Crystal	Symmetry	System	experimental value	Method	Result
LiLuMg2Si2	P-3m1, no. 164	-	-	r²SCAN	volume 18.8 A^3/atom
Br4O2OsRu	C2/m, no. 12	-	-	optB86b-vdW	decomposition energy ΔEd (compound minus competing phases) -3 meV/atom; density of states at the Fermi level 0.25 per eV per atom
TeZn	F-43m, no. 216	-	band gap = 2.25 eV (zinc blende)	DD-r²SCANH with spin-orbit coupling	calculated band gap Eg 2.29 eV
AuInLi2	F-43m, no. 216	-	-	r²SCAN	formation energy per atom -0.52 eV/atom
Ti2TcAg	P4/mmm	-	-	GGA-PBE	volume 16.3 A^3/atom
BeNF7	Cmc21	-	-	the Bethe-Salpeter equation for an X-ray absorption spectrum (on r²SCAN's bands)	Be K-edge XANES first-peak cross section (BSE) 11.4 Mb
HMgSbSr	P3m1, no. 156	temperature: 600, doping: 20	-	r²SCAN's bands with HSE06's correction to the gap (with spin-orbit coupling)	calculated Eg with SOC (negative values indicate band overlap) 1.97 eV
C4Cl4ThY3	Cm, no. 8	-	-	r²SCAN+rVV10	current spin polarisation (positive for majority spin) 0.0 %; rms Fermi velocity 6.44 10⁵ m/s; lowest Drude plasma frequency in any crystal direction 0.23 eV; ρλ product 26.8 10⁻¹⁶ Ω m²; (ρλ)_min (best transport axis) 14.6 10⁻¹⁶ Ω m²; largest principal value of the plasma frequency tensor 4.97 eV
As2AuCd4Rb	R-3m, no. 166	-	-	r²SCAN	formation energy per atom -0.35 eV/atom
Cs2H4Mg	Pnma, no. 62	-	-	r²SCAN	electronic dielectric permittivity εel (r2SCAN meta-GGA) 2.90
Tb2CdTl3	Cmmm	-	-	r²SCAN	theoretical density 11.08 g/cm³; density of states at the Fermi level 0.551 per eV per atom
BaH8Mg2Rh	Pmmm, no. 47	wavelength: 633, thickness: 10	-	r²SCAN, for the best-conducting or the mean polarisation	Epl of the lowest plasmon mode (best-conducting or average polarization) 2.11 eV
Cu2Zr2Te5	P-3m1	-	-	r²SCAN	theoretical density 6.13 g/cm³; decomposition energy ΔEd (compound minus competing phases) 42 meV/atom; atomisation energy per atom 4.11 eV/atom; density of states at the Fermi level 0.21 per eV per atom
chalcopyrite BeCN2	I-42d	-	-	a calculation of effective masses (r²SCAN on HSE06's structure, without spin-orbit coupling)	hole effective mass in the lightest direction 0.71 m0; hole effective mass in the heaviest direction 0.72 m0; separation ΔE between the top valence band and the next lower band at the hole band edge 0.28 eV; smallest r2SCAN-calculated vertical energy difference between the electron band and the next band near the CB edge 3.71 eV; minimum splitting between the top two valence bands near the VBM 0.21 eV
CuGaZr	P63/mmc, no. 194	-	-	r²SCAN	magnetic moment 0.00 μ_B/atom
FeKSe2	C2/c, no. 15	-	ordered moment = 3 μB (for Fe, moment perpendicular to chain)	r²SCAN	maximum atomic magnetic moment μ_max 3.33 Bohr magnetons; magnetization 0.00 T; FM stabilisation energy against the most favourable competing order -511 meV per magnetic atom
Mg2ZnO3	I4/mmm	-	-	HSE	volume 9.4 A^3/atom
Ge5Li5Mg3Pd5	R3m, no. 160	wavelength: 532, thickness: 10	-	GGA-PBEsol	lowest principal plasma energy 4.98 eV; intermediate-to-maximum principal plasma frequency ratio 1; transparency bandwidth above the lowest plasmon energy 0.00 eV; optical reflectivity at a wavelength of 532 nm 68 %; localised surface plasmon Q factor (−ε1/ε2) for 532 nm light 1.95; L* colour parameter 88
As2MgNa2Ni	P4/nmm, no. 129	-	-	r²SCAN	theoretical density 3.81 g/cm³; atomisation energy per atom 2.97 eV/atom; density of states at the Fermi level 0.293 per eV per atom
Cs7I8S4	C222, no. 21	-	-	r²SCAN+rVV10	theoretical density 4.11 g/cm³; decomposition energy ΔEd (compound minus competing phases) 33 meV/atom; atomisation energy per atom 2.85 eV/atom; density of states at the Fermi level 0.00 per eV per atom
1T-CCl2Sc2	P-3m1, no. 164	-	-	rev-vdW-DF2	volume 18.0 A^3/atom
ferroelectric LiTaO3	R3c	-	shear modulus = 92.02 GPa (trigonal, 298 K, Hill average of single-crystal elastic constants), Young's modulus = 200 GPa (approximate value)	r²SCAN	shear modulus of elasticity 92.9 GPa; tensile modulus 226 GPa
InAlSiO4	Pna21	-	-	r²SCANh	magnetic moment 0.00 μ_B/atom
LiBaF3	Pm-3m	-	-	r²SCAN	electronic contribution to the dielectric constant 2.52